Calculated properties

chalcopyrite ZnGeAs2 was studied in r2SCAN (remark: signs depend on the cell's orientation), where its piezoelectric charge constant (d14) equals -1.7 pC/N and its piezoelectric charge constant (d36) equals -3.1 pC/N.

Within HSE06 with spin–orbit coupling, Bi8Se9 (space group R-3m) is found to have an intrinsic Saa(300 K) of -9 uV/K, an intrinsic Saa(600 K) of -26 uV/K and an intrinsic Saa(900 K) of -39 uV/K.

Within r²SCAN+rVV10, Al2Mg2Se5 (space group P-3m1, #164) is found to have a dω/dP of the highest-frequency phonon of 6.0 cm-1/GPa, a Grüneisen constant of the highest-frequency vibration of 0.47, a smallest Gruneisen parameter of phonon modes at 50 cm-1 and above of 0.3 and a K of 37 GPa.

Cu7Al (space group Fm-3m) was studied in r2SCAN, where its phonon cutoff energy equals 40 meV.

Within r²SCAN with spin–orbit coupling, electron carriers in Mo3KSe3 (space group P63/m, #176) (remark: The undoped crystal's own electrons and holes change the coefficient by 10 μV/K or more up to 10²⁰ per cm³ at 300 K, up to 10²⁰ at 600 K and up to 10²¹ at 900 K, and the second set's often at heavier doping and lower temperature too. Those values hang on the overlap, and on giving electrons and holes the same relaxation time. r2SCAN can close a real gap. HSE06 gives these bands no gap) is found to have an absolute Seebeck coefficient S(T = 600 K) at doping level N = 1e+18 cm⁻³ of -2 uV/K, an absolute Seebeck coefficient S(T = 600 K) at doping level N = 1e+19 cm⁻³ of -3 uV/K, an absolute Seebeck coefficient S(T = 600 K) at doping level N = 1e+20 cm⁻³ of -7 uV/K and an absolute Seebeck coefficient S(T = 600 K) at doping level N = 1e+21 cm⁻³ of -10 uV/K.

Ag2GeO3 (space group Cmc21, #36) was studied in r2SCAN, where its maximum longitudinal piezoelectric coefficient e33* equals 1.69 C/m², its highest longitudinal piezoelectric charge constant d equals 27.0 pC/N, its highest piezoelectric d constant for shear deformation equals 31.3 pC/N, its magnitude of the hydrostatic piezoelectric coefficient dh equals 7.0 pC/N, its largest longitudinal piezoelectric voltage constant equals 121 mV m/N and its largest electromechanical coupling k_t² equals 13.8 %.

ZrPbO3 (space group R-3, #148) was studied in r²SCAN and r²SCAN+rVV10, where its static relative permittivity equals 18.1. In the lab, ZrPbO3 (Pbam) shows a static permittivity of 200 (ceramic, at 1 MHz).

Electron carriers in Pb5I2F8 (space group R3m, #160) was studied in HSE06 with spin–orbit coupling, where its absolute Seebeck coefficient S(T = 900 K) at doping level N = 1e+18 cm⁻³ equals -706 uV/K, its absolute Seebeck coefficient S(T = 900 K) at doping level N = 1e+19 cm⁻³ equals -508 uV/K, its absolute Seebeck coefficient S(T = 900 K) at doping level N = 1e+20 cm⁻³ equals -309 uV/K and its absolute Seebeck coefficient S(T = 900 K) at doping level N = 1e+21 cm⁻³ equals -110 uV/K.

Holes in Cs2KRh(CN)6 (space group P21/c) was studied in HSE06 with spin–orbit coupling (remark: The holes are so heavy that they may hop rather than move in bands, which the calculation assumes), where its absolute Seebeck coefficient S(T = 900 K) at doping level N = 1e+18 cm⁻³ equals 816 uV/K, its absolute Seebeck coefficient S(T = 900 K) at doping level N = 1e+19 cm⁻³ equals 618 uV/K, its absolute Seebeck coefficient S(T = 900 K) at doping level N = 1e+20 cm⁻³ equals 419 uV/K and its absolute Seebeck coefficient S(T = 900 K) at doping level N = 1e+21 cm⁻³ equals 220 uV/K.

Zr5Ge3 (space group P63/mcm, #193) (at 300 K) was studied in r2SCAN, where its cubic anharmonicity of the forces at classical thermal amplitudes as a percentage of the harmonic term equals 13, its four-phonon percentage of the total scattering rate of heat-carrying phonons equals 5 and its percentage of κ_lat carried by phonon coherences equals 2.

CaAg2 (space group Imma) was studied in r2SCAN, where its F_vib(50 K) equals 19 meV atom⁻¹, its F_vib(100 K) equals 12 meV atom⁻¹, its F_vib(200 K) equals -16 meV atom⁻¹, its F_vib(298 K) equals -56 meV atom⁻¹, its F_vib(600 K) equals -223 meV atom⁻¹ and its F_vib(1000 K) equals -504 meV atom⁻¹.

Within r²SCAN with spin–orbit coupling, holes in La3YSc4O12 (space group Pm) is found to have an absolute Seebeck coefficient S(T = 600 K) at doping level N = 1e+18 cm⁻³ of 804 uV/K, an absolute Seebeck coefficient S(T = 600 K) at doping level N = 1e+19 cm⁻³ of 606 uV/K, an absolute Seebeck coefficient S(T = 600 K) at doping level N = 1e+20 cm⁻³ of 408 uV/K and an absolute Seebeck coefficient S(T = 600 K) at doping level N = 1e+21 cm⁻³ of 214 uV/K.

Dy2Tc2O7 (space group Fd-3m) was studied in r2SCAN, where its nearest-neighbour bond length d(Tc–O) equals 2.01 Å and its nearest-neighbour bond length d(Dy–O) equals 2.21 Å.

Within r²SCAN+U, InFeMgO4 (space group Imma, #74) is found to have a r.m.s. amplitude of vibration of indium parallel to the a axis at 298 K of 0.068 Å, a b-axis RMS displacement of In at 298 K of 0.057 Å, a √⟨u_c²⟩ of In at 298 K of 0.064 Å, a r.m.s. amplitude of vibration of oxygen parallel to the a axis at 298 K of 0.074 Å, a b-axis RMS displacement of O at 298 K of 0.072 Å and a √⟨u_c²⟩ of O at 298 K of 0.072 Å.

Within HSE06 with spin–orbit coupling, ZnIn4P4S (space group R3m) is found to have a σ/τ (undoped, 900 K) of 0.00089 ×10¹⁸ per Ω m s.

Within r2SCAN, MnAg4Ge2S7 (space group Cc, #9) is found to have a per-axis rms displacement of Ag atoms from equilibrium at 298 K of 0.192 Å, a per-axis rms displacement of Mn atoms from equilibrium at 298 K of 0.136 Å, a per-axis rms displacement of Ge atoms from equilibrium at 298 K of 0.110 Å and a per-axis rms displacement of S atoms from equilibrium at 298 K of 0.131 Å.